First-principles data

crystal, symmetry, system, functional, remark, result
Zn2OsCl8, #2, -, r2SCAN+rVV10, -, effective mass of holes at 4° to the a-axis 1.7 mₑ; hole mass m_h at 4° off the b-axis 4.2 mₑ
BaPtSb, #194, -, r2SCAN+rVV10, -, principal EFG component V_zz at the Pt site 20.0 ×10²¹ V/m²; asymmetry parameter η of the Pt EFG tensor 0.00
Ba2GaSnAs, #11, n-type carriers, r2SCAN with spin–orbit coupling, "The undoped crystal's own electrons and holes change the coefficient by 10 μV/K or more up to 10¹⁹ per cm³ at 300 K, up to 10²⁰ at 600 K and up to 10²⁰ at 900 K, and the second set's often at heavier doping and lower temperature too. Those values, of which some even have their sign reversed, hang on the gap, and on giving electrons and holes the same relaxation time. r2SCAN usually makes a gap too narrow. HSE06 gives these bands a gap of 0.22 eV", 300 K Seebeck coefficient when doped to 1e+18 carriers per cubic centimeter 16 μV K⁻¹
ordered Ga0.75Al0.25P, #121, -, r2SCAN meta-GGA, -, polaron mass for holes 0.48 mₑ